- amorphous Ge16As11Se73: r2SCAN+rVV10 (remark: a learned potential made the glass) harmonic phonon specific heat at 100 K 0.220 J/g·K, harmonic phonon specific heat at 150 K 0.264 J/g·K, harmonic phonon specific heat at 200 K 0.286 J/g·K, harmonic phonon specific heat at 250 K 0.297 J/g·K, harmonic phonon specific heat at 300 K 0.304 J/g·K, harmonic phonon specific heat at 400 K 0.312 J/g·K
- amorphous Zr45Hf34Y21 oxynitride with 8% N: r2SCAN+rVV10 (remark: a learned potential made the glass) harmonic phonon specific heat at 100 K 0.149 J/g·K, harmonic phonon specific heat at 150 K 0.227 J/g·K, harmonic phonon specific heat at 200 K 0.287 J/g·K, harmonic phonon specific heat at 250 K 0.331 J/g·K, harmonic phonon specific heat at 300 K 0.363 J/g·K, harmonic phonon specific heat at 400 K 0.402 J/g·K
- a-Co44Fe36P20: r²SCAN (remark: a learned potential made the glass) harmonic phonon specific heat at 500 K 0.460 J/g·K, harmonic phonon specific heat at 600 K 0.465 J/g·K
- a-Co77B12Fe11: r²SCAN (remark: a learned potential made the glass) harmonic phonon specific heat at 500 K 0.451 J/g·K, harmonic phonon specific heat at 600 K 0.458 J/g·K
- a-Zr54Nb46: r²SCAN (remark: a learned potential made the glass; some cells are partly ordered) harmonic phonon specific heat at 100 K 0.197 J/g·K, harmonic phonon specific heat at 150 K 0.233 J/g·K, harmonic phonon specific heat at 200 K 0.249 J/g·K, harmonic phonon specific heat at 250 K 0.256 J/g·K, harmonic phonon specific heat at 300 K 0.261 J/g·K, harmonic phonon specific heat at 400 K 0.265 J/g·K
- a-Mo51Y20Zr17Al12: r²SCAN (remark: a learned potential made the glass) harmonic phonon specific heat at 100 K 0.193 J/g·K, harmonic phonon specific heat at 150 K 0.238 J/g·K, harmonic phonon specific heat at 200 K 0.259 J/g·K, harmonic phonon specific heat at 250 K 0.270 J/g·K, harmonic phonon specific heat at 300 K 0.276 J/g·K, harmonic phonon specific heat at 400 K 0.283 J/g·K
- glassy Si15Ge5Te45S35: r2SCAN+rVV10 (remark: a learned potential made the glass; the alloy has partly unmixed) harmonic phonon specific heat at 100 K 0.202 J/g·K, harmonic phonon specific heat at 150 K 0.241 J/g·K, harmonic phonon specific heat at 200 K 0.265 J/g·K, harmonic phonon specific heat at 250 K 0.282 J/g·K, harmonic phonon specific heat at 300 K 0.293 J/g·K, harmonic phonon specific heat at 400 K 0.305 J/g·K
- glassy 50.6SiO2–20.5Al2O3–28.9SrO (mol%): r2SCAN+rVV10 (remark: a learned potential made the glass) harmonic phonon specific heat at 500 K 0.790 J/g·K, harmonic phonon specific heat at 600 K 0.832 J/g·K
- amorphous Ni76Si13Cu11: r²SCAN (remark: a learned potential made the glass; some cells are partly ordered) harmonic phonon specific heat at 100 K 0.236 J/g·K, harmonic phonon specific heat at 150 K 0.322 J/g·K, harmonic phonon specific heat at 200 K 0.369 J/g·K, harmonic phonon specific heat at 250 K 0.395 J/g·K, harmonic phonon specific heat at 300 K 0.411 J/g·K, harmonic phonon specific heat at 400 K 0.428 J/g·K
- a-Ni59Ti25Nb9Zr7: r²SCAN (remark: a learned potential made the glass) harmonic phonon specific heat at 100 K 0.241 J/g·K, harmonic phonon specific heat at 150 K 0.314 J/g·K, harmonic phonon specific heat at 200 K 0.349 J/g·K, harmonic phonon specific heat at 250 K 0.368 J/g·K, harmonic phonon specific heat at 300 K 0.379 J/g·K, harmonic phonon specific heat at 400 K 0.391 J/g·K
- glassy 61.3In2O3–38.7SiO2 (mol%): r2SCAN+rVV10 (remark: a learned potential made the glass) harmonic phonon specific heat at 100 K 0.178 J/g·K, harmonic phonon specific heat at 150 K 0.257 J/g·K, harmonic phonon specific heat at 200 K 0.319 J/g·K, harmonic phonon specific heat at 250 K 0.366 J/g·K, harmonic phonon specific heat at 300 K 0.402 J/g·K, harmonic phonon specific heat at 400 K 0.449 J/g·K
- glassy 62.7ZrO2–29.2HfO2–8.1La2O3 (mol%): r2SCAN+rVV10 (remark: a learned potential made the glass) harmonic phonon specific heat at 100 K 0.151 J/g·K, harmonic phonon specific heat at 150 K 0.230 J/g·K, harmonic phonon specific heat at 200 K 0.292 J/g·K, harmonic phonon specific heat at 250 K 0.336 J/g·K, harmonic phonon specific heat at 300 K 0.368 J/g·K, harmonic phonon specific heat at 400 K 0.408 J/g·K
- glassy C59H20Si11O10 (density 2.711 g/cm³): r2SCAN+rVV10 (remark: a learned potential made the glass; the glass is under strong stress) harmonic phonon specific heat at 500 K 1.23 J/g·K, harmonic phonon specific heat at 600 K 1.39 J/g·K
- a-Co56Si16Zr15B13: r²SCAN (remark: a learned potential made the glass) harmonic phonon specific heat at 100 K 0.215 J/g·K, harmonic phonon specific heat at 150 K 0.303 J/g·K, harmonic phonon specific heat at 200 K 0.356 J/g·K, harmonic phonon specific heat at 250 K 0.389 J/g·K, harmonic phonon specific heat at 300 K 0.411 J/g·K, harmonic phonon specific heat at 400 K 0.436 J/g·K
- glassy P5Te49Se46: r2SCAN+rVV10 (remark: a learned potential made the glass) harmonic phonon specific heat at 100 K 0.194 J/g·K, harmonic phonon specific heat at 150 K 0.218 J/g·K, harmonic phonon specific heat at 200 K 0.230 J/g·K, harmonic phonon specific heat at 250 K 0.236 J/g·K, harmonic phonon specific heat at 300 K 0.239 J/g·K, harmonic phonon specific heat at 400 K 0.243 J/g·K
- glassy 31.6ZrO2–30.5HfO2–13La2O3–24.9TiO2 (mol%): r2SCAN+rVV10 (remark: a learned potential made the glass) harmonic phonon specific heat at 100 K 0.157 J/g·K, harmonic phonon specific heat at 150 K 0.238 J/g·K, harmonic phonon specific heat at 200 K 0.300 J/g·K, harmonic phonon specific heat at 250 K 0.345 J/g·K, harmonic phonon specific heat at 300 K 0.378 J/g·K, harmonic phonon specific heat at 400 K 0.419 J/g·K
- amorphous Ta73Si27 oxide: r2SCAN+rVV10 (remark: a learned potential made the glass) harmonic phonon specific heat at 500 K 0.402 J/g·K, harmonic phonon specific heat at 600 K 0.420 J/g·K
- glassy 61Bi2O3–32Al2O3–7Ta2O5 (mol%): r2SCAN+rVV10 (remark: a learned potential made the glass) harmonic phonon specific heat at 500 K 0.331 J/g·K, harmonic phonon specific heat at 600 K 0.341 J/g·K
- glassy Al0.54Y0.46O1.245N0.17: r2SCAN+rVV10 (remark: a learned potential made the glass) harmonic phonon specific heat at 100 K 0.204 J/g·K, harmonic phonon specific heat at 150 K 0.324 J/g·K, harmonic phonon specific heat at 200 K 0.421 J/g·K, harmonic phonon specific heat at 250 K 0.497 J/g·K, harmonic phonon specific heat at 300 K 0.554 J/g·K, harmonic phonon specific heat at 400 K 0.630 J/g·K
- amorphous Sn59Al25Ga16 oxide: r2SCAN+rVV10 (remark: a learned potential made the glass) harmonic phonon specific heat at 100 K 0.165 J/g·K, harmonic phonon specific heat at 150 K 0.257 J/g·K, harmonic phonon specific heat at 200 K 0.332 J/g·K, harmonic phonon specific heat at 250 K 0.390 J/g·K, harmonic phonon specific heat at 300 K 0.434 J/g·K, harmonic phonon specific heat at 400 K 0.491 J/g·K
- glassy Si0.79Al0.21O1.219N0.451: r2SCAN+rVV10 (remark: a learned potential made the glass) harmonic phonon specific heat at 500 K 0.973 J/g·K, harmonic phonon specific heat at 600 K 1.04 J/g·K
- glassy Hf0.74La0.17Si0.09O1.166N0.5: r2SCAN+rVV10 (remark: a learned potential made the glass) harmonic phonon specific heat at 500 K 0.321 J/g·K, harmonic phonon specific heat at 600 K 0.332 J/g·K
- glassy Si0.85Ca0.15O0.705N0.763: r2SCAN+rVV10 (remark: a learned potential made the glass) harmonic phonon specific heat at 100 K 0.217 J/g·K, harmonic phonon specific heat at 150 K 0.367 J/g·K, harmonic phonon specific heat at 200 K 0.498 J/g·K, harmonic phonon specific heat at 250 K 0.610 J/g·K, harmonic phonon specific heat at 300 K 0.704 J/g·K, harmonic phonon specific heat at 400 K 0.844 J/g·K
- glassy Mo47N33Ti20: r²SCAN (remark: a learned potential made the glass) harmonic phonon specific heat at 100 K 0.166 J/g·K, harmonic phonon specific heat at 150 K 0.239 J/g·K, harmonic phonon specific heat at 200 K 0.288 J/g·K, harmonic phonon specific heat at 250 K 0.321 J/g·K, harmonic phonon specific heat at 300 K 0.345 J/g·K, harmonic phonon specific heat at 400 K 0.373 J/g·K